r²SCAN+rVV10 gives the reaction B(CH3)3(g) → B(CH3)2* + CH3* (dissociative adsorption; B(CH3)2 goes to the C atom and CH3 to the Si atom) at two bonded surface atoms (bare Si and bare C) on otherwise H-covered 4H-SiC(11-20) (1.07 nm² cell) a product-state bond length of the newly formed B–C bond of 1.62 Å and a product-state bond length of the newly formed C–Si bond of 1.90 Å.
HSE06 on r²SCAN+rVV10 geometries predicts that lithium- and niobium-codoped wurtzite GaN, with 12.5% and 12.5% of cation sites occupied, respectively (stress-free, single Ga36Li6Nb6N48 special quasirandom structure, collective polarization reversal through the hexagonal-BN-like intermediate) has a theoretical energy gap (at the transition state) of 1.00 eV.
PBEsol (partly with r²SCAN force constants) + T-matrix and Boltzmann transport predicts that erbium replacing zinc in wurtzite zinc oxide [P63mc] (+1 charge state, 1 × 10²⁰ defects per cm³, excluding phonon scattering by free carriers) (remark: the same calculation in r2SCAN missed its lab check on dopants that give free carriers; the defect's scattering is probably a little low; the longest shear waves are probably too slow) has an avg. phonon-defect scattering rate (ΔIFC only, f = 0.5 THz) of 0.41 ns⁻¹ and an avg. phonon-defect scattering rate (ΔIFC only, f = 1 THz) of 6.0 ns⁻¹.
r²SCAN predicts that Y on Zr's site next to interstitial H in monoclinic ZrO2 [P21/c] (charge 0, C1 symmetry, local vibrational mode: the highest of 2, mainly a stretch of O-H) (remark: the neighbours' giving way would lower it by roughly 2%) has a 1D anharmonic fundamental frequency along this mode of 3359 1/cm, a first overtone ν_02 (anharmonic) of 6520 1/cm, a ν_anh(0→1) with D replacing H of 2480 1/cm, a ν(H)/ν(D) (anharmonic) of 1.354 and a percentage change in wavenumber from harmonic to anharmonic of -5.3 %.
HSE06 on r²SCAN geometries gives an O atom (bonded to 3 In and 1 Zn; 3.67 Å from the defect) at an O vacancy holding one H (charge +1; as H on metal; the missing O was bonded to 2 In, 1 Ga and 1 Zn; nearest metals In at 2.1 Å, Ga at 2.1 Å, In at 2.2 Å, Zn at 2.4 Å and Zn at 3.4 Å) in amorphous In-Ga-Zn oxide (In:Ga:Zn = 4:1:1) (remark: such values missed their lab check; a learned potential made the glass) a ¹⁷O quadrupole coupling constant (C_Q) of -2.91 MHz.
r²SCAN gives Hf0.5Zr0.5O2:Al,Ge (P21/c monoclinic), Al on 6.25% and Ge on 3.12% of cation sites, compensating vacancies on 1.56% of O sites (σ = 0, single SQS configuration, Zr15Hf14Al2GeO63) (remark: not checked against measurements) a short lattice constant of the pseudocubic cell of 5.101 Å, an intermediate pseudocubic lattice parameter of 5.143 Å and a longest pseudocubic axis of 5.326 Å.
r²SCAN predicts that an O atom (bonded to 1 Ga and 3 Zn; 3.32 Å from the defect) at an O vacancy (charge 0; the missing O was bonded to 1 In, 1 Ga and 2 Zn; nearest metals In at 1.4 Å, Zn at 1.8 Å, Zn at 2.6 Å, Ga at 3.0 Å and Ga at 3.6 Å) in amorphous indium gallium zinc oxide with an atomic ratio of In:Ga:Zn = 3:1:2 (remark: not checked against measurements; a learned potential made the glass; with the core hole its sign may differ) has an initial-state O 1s core-level binding energy shift relative to the O average in the defect-free film of 0.62 eV and a ΔE_B(O 1s, initial state) with respect to the same site in the defect-free cell of -0.09 eV.
transition-state theory on r²SCAN+rVV10 gives the reaction Si-O + NH3 → Si-NH2 + H-O of one molecule with one Si-O bond in fluorosilicate glass (SiOF) with 7% F (modelled as Si36F8O68) (at one 1.61 Å bond picked for a low transition state, with the attacked Si bonded to 1 F and 3 O, and the leaving O to 2 Si at an angle of 135° to the bond) (remark: not checked against measurements; the glass is a bond-switching model; other bonds change too; may be several orders of magnitude too high; no tunnelling or back reaction) a log10 per-bond rate (s⁻¹, equilibrated with 1 bar of gas, 25 °C) of -6.7.
r²SCAN+rVV10 with HSE06 band edges gives interstitial Si in In3AlAs4 [P-43m] (an ordered alloy, with the pure elements as reservoirs) (remark: a lower state may be missing; not checked against measurements) a formation energy ΔE_f with the Fermi level at the center of the bandgap of 2.74 eV and a preferred defect charge q with the electron chemical potential at mid-gap of 2 e.
B3LYP-D4/C-PCM predicts that the first saddle point along the reaction coordinate for Si–Ge cleavage by HF2⁻ in water (SiGe modeled as a Si(GeH3)(OH)2-GeH3 cluster) (no further explicit waters, etchant at 1 mol/L, associative path; at this point: Si-F forms) has a d(Si–Ge) for the bond to the leaving group of 2.395 Å, a modulus of the imaginary frequency ω_i of 85 1/cm, a d(Si–F) of the forming bond of 2.202 Å and an attack angle relative to the bond to the leaving group of 79 degrees.
detailed balance with unit sticking on RPBE//rev-vdW-DF2 predicts that fluorine adatom at the silicon-terminated (112) face of tetragonal WSi2 (remark: the same calculation in rev-vdW-DF2 missed its lab check on binding energies) has a log10 of the thermal desorption rate constant k_des in s⁻¹ at 200 °C of -40.9, a log10 of the thermal desorption rate constant k_des in s⁻¹ at 300 °C of -31.2 and a log10 of the thermal desorption rate constant k_des in s⁻¹ at 400 °C of -24.4.
transition-state theory on r²SCAN+rVV10 (no better than guessing on published processes) gives the initial uptake of tricarbonyl(1,3-cyclohexadiene)ruthenium after the inhibitor butylphosphonic acid (100 Pa; a full layer wherever it stays) on bare Ru(0001) versus amorphous SiO2 with 4.1 OH per nm² (precursor at 10 Pa) (remark: this method missed its lab check on sticking probabilities; first steps on ideal surfaces, not a film's selectivity; one patch of a glass that a learned potential made; the slab has a lower form; this approach missed its lab check on selectivity; uptake on Ru(0001) is rough; uptake on SiO2 is rough) an orders of magnitude by which uptake on Ru(0001) is faster than on SiO2 at 150 °C of -59.5 and an orders of magnitude by which uptake on Ru(0001) is faster than on SiO2 at 250 °C of -48.9.
ωB97X-D3(BJ) predicts that gaseous SbOBr2⁺ (singlet, rearranged, cation of: dibromooxoantimony) has a R_Sb–O of 1.976 Å and a shortest Sb–Br distance of 2.385 Å.
harmonic transition-state theory on RPBE//rev-vdW-DF2 predicts that the reaction Ru(PF3)* → Ru* + PF3* on Al-terminated RuAl(100) (remark: an adsorbate has partly split) has a log10 of the site-normalized backward rate constant in s⁻¹ at unit coverages, 300 °C of 1.5.
HSE06 predicts that interstitial As in rhombohedral BaTiO3 [R3m] (with the pure elements as reservoirs) (remark: a lower state may be missing; an unsure finite-size correction; not checked against measurements) has a ΔE_f(q = +5) with the Fermi energy at the VBM of -5.07 eV.
r²SCAN ΔSCF gives an O atom (bonded to 2 Zr at 2.02 to 2.04 Å and 1 W at 2.17 Å; 2.7 Å from the defect's centre; 2.1 Å into the orthorhombic Hf0.5Zr0.5O2 from the electrode's outer plane that the polarization points towards) at Cl on O's site (1.5 Å into the orthorhombic Hf0.5Zr0.5O2 from the electrode's outer plane that the polarization points towards) in a stack of orthorhombic Hf0.5Zr0.5O2 between W(001) electrodes with 6.0 more O per nm² (remark: atoms' shifts narrowly missed their lab check; one small model of the interface; the stack has a lower, rebuilt form; includes a wider rearrangement of the stack; the shift's zero is unsure by a few tenths of an eV) a core-level O 1s binding-energy shift (relative to the mean line 3 to 5.5 Å from the metal in the orthorhombic Hf0.5Zr0.5O2 without the defect) of -0.32 eV.